According to DFT (r2SCAN), interstitial H (Hᵢ) in hexagonal ReB₂ has a binding energy of one added H atom of -1.04 eV, a volume that one added H atom takes up of 2.6 Å³ and a change of the cell's net moment with one H atom added of 0.00 μB.

According to an optimally tuned hybrid (PBE-based, with a spin-orbit correction), CsTeO₃F in P2₁/c, #14 has a calculated excess of the least direct gap over the band gap, by the optimally tuned hybrid of 0.01 eV.

At the r2SCAN+U level, La₄Zn₂TaVO₁₂ in P1̄, #2 shows a volume of 12.7 Å³/atom.

According to optB86b-vdW, PbBi₂O₄ in P2₁, #4 has a calculated excess of a free layer's least direct gap over its band gap of 0.05 eV, a depth of a free layer's highest filled level below the vacuum's of 4.42 eV, a step in the vacuum level across a free layer of 0.00 eV, a calculated excess of a free layer's band gap over the crystal's of 0.13 eV and a net moment of a free layer of 0 μB per nm².

At the RPBE level, a (0001)-oriented Y₂Ru₃Ga surface in R3̄m, #166 (remark: on (0001), next to Ru and Y) shows a barrier to splitting adsorbed N2 in RPBE of 0.59 eV and an energy of N2's fragments side by side in RPBE of -1.40 eV.

According to r2SCAN+rVV10, Mg₃Rh₂Cu₂CdSb₄ in P4̄m2, #115 has a density of 7.03 g/cm³, an energy above competing phases of 32 meV/atom, a cohesive energy of 3.52 eV/atom and a states at Fermi level of 0.37 per eV per atom.

According to DFT (r2SCAN), Zr12Au4C9Sb6 in P-31m has an energy of formation of -0.70 eV/atom.

According to r2SCAN+rVV10, the (001) surface of BaAg2TiS4 in I222 has a surface energy of 0.46 J/m2.

According to hybrid DFT (HSE06), LiMg2Al2NbSi2O12 in P21 has a calculated band gap of 5.29 eV.

According to DFT (r2SCAN), a (111)-oriented V₃Mn₅Si₁₆ surface in Fmmm, #69 has a surface energy of 2.00 J/m2.

According to r2SCAN+rVV10, SnPBr in P4₁, #76 has a shear modulus of 9 GPa and a Young's modulus of 24 GPa.

At the the study of a defect in HSE06 (with r2SCAN's lattice and size correction) level, Cl on the S site (ClS) in Zn₄SeS₃ in P4̄3m, #215 shows a defect's acceptor level by HSE06, above the valence-band top of 2.98 eV, a defect's deepest level by HSE06, from the nearer band edge of 0.07 eV and a dopant donor level below the conduction-band bottom, by HSE06 of 0.07 eV.

According to HSE06+D3, Cd₄(OH)ICl₂F₄ in R3̄m, #166 has a calculated band gap of 2.36 eV.

According to DFT (r2SCAN), a (110)-oriented InPO₄ surface in I4₁/amd, #141 has a surface energy of 0.89 J/m2.

According to DFT (r2SCAN), V₃W₂O₁₂ in Pbcn, #60 has a bulk modulus of 90 GPa.

At the DFT (r2SCAN) level, Sr₂Ru₃O₈ in C2/m, #12 shows a density of 5.60 g/cm³, an energy above competing phases of 39 meV/atom and a cohesive energy of 5.29 eV/atom.